DFT results

Formula, System, Functional, Remark, Initial-state O 1s binding-energy shift (relative to its element's mean in the defect-free film) [eV], Initial-state O 1s binding-energy shift (relative to the same atom without the defect) [eV]
amorphous InGaZnO4 (cooled at 270 K/ps), "O atom (bonded to 2 In and 2 Zn; 3.74 Å from the defect) at interstitial H (charge -1; as a hydroxyl; nearest metals Ga at 2.5 Å, Zn at 2.6 Å, Zn at 2.7 Å, In at 2.7 Å and Zn at 2.8 Å)", DFT (r2SCAN), "not checked against measurements; a learned potential made the glass; it may ionize in a larger cell; metals trap two of the electrons, and in HSE06 such forms are almost never as stable as charge +1; includes a lasting rearrangement of the glass; without the cell's charged background, about 0.2 eV higher per unit of positive charge; with the core hole its sign may differ", -0.08, 0.37